Simulation summary

[r²SCAN] Zr in the symmetric tilt Σ3(112)/[1-10] GB of fcc Rh, segregation site: most open Rh, boundary area per solute atom = 0.71 nm² (remark: this method missed its lab check): ΔE_seg (bulk Rh substitutional reference, negative = exothermic segregation) = -0.36 eV